Calculated properties

formula  symmetry  case  measured  method  remark  result
VSnS<sub>2</sub>Se<sub>2</sub>  No. 156  (0001) biaxial strain, ε = +1.6%  -  r²SCAN+D3(BJ)  -  magnetic moment per atom 0.2 μ_B/atom
ScLaLuAlO<sub>6</sub>  No. 146  -  -  SevenNet-l3i5 (machine-learned potential)  without LO-TO splitting  ω<sub>max</sub>(Γ) 674 cm-1
TaNbCN  R3m  -  -  LDA  -  lattice parameter a 3.111 Å; c lattice constant 15.29 Å; density 11.65 g/cm³; avg. NN distance r<sub>NN</sub> 2.171 Å; minimum distance from Ta to its nearest neighbors 2.147 Å; distance from Ta to its farthest first-shell neighbor 2.231 Å
FePtPdNi  No. 47  [001] axis strained by +2%, remaining dimensions unchanged  -  optB86b-vdW  -  N(E) within ~0.2 eV of E<sub>F</sub> 0.918 states/eV per atom; average Fermi velocity 2.837 10⁵ m/s; spin polarization P close to the Fermi level -60.49 %; largest local magnetic moment (spin contribution) 3.175 μB
AlIn4GaS6  -  sheet  -  r²SCAN+D4  doubtful  electron affinity χ 4.2 eV
Hf3Si5C8  P-4  -  -  PET-OMAD-S (machine-learned potential)  -  volume 12 Å^3/atom
SnS<sub>2</sub>  No. 122  -  SnS2 (P-3m1): formation enthalpy = -154 kJ/mol, or -0.532 eV/atom (298 K)  PBE+D3  -  E<sub>form</sub> -0.3 eV/atom
In5AlP6  P-4m2  at 3 GPa  -  GFN1-xTB (tight binding)  -  volume 25 Å^3/atom
CuAg<sub>7</sub>O<sub>4</sub>  No. 166  -  -  PBE  -  volume 18 Å^3/atom
GeSi<sub>3</sub>O<sub>8</sub>  No. 71  -  -  PBEsol+D3  -  calculated band gap 3.6 eV
W4S5Se3  Cm  Cm order with 25% unlike pairs  -  PET-MAD-S 1.6+D3(BJ) (machine-learned potential)  -  volume 19 Å^3/atom
HgZnSeTe  No. 160  -  -  PBE+D3(BJ)  -  bulk modulus K 46 GPa